Simulation summary

1. Ge2 Nb1 Sb1 (R3m, #160): DFT (PBEsol) formation energy 0.1 eV/atom
2. HfVTi2O8 (hafnium vanadium titanium oxide) (Cmm2, #35), -1% (100) biaxial strain: DFT (PBEsol) largest spin moment on one atom 0.871 μB, mean in-plane stress, positive in tension -5.945 GPa
3. C3 Ge1 Sn1 Ti3 (Pmmm, #47): SevenNet-l3i5 (machine-learned potential) (remark: without LO-TO splitting) highest zone-center phonon frequency 531 cm-1
4. ordered CdS0.2Te0.8 (I4/mmm, #139): DFT (PBE) volume 28 Å³/atom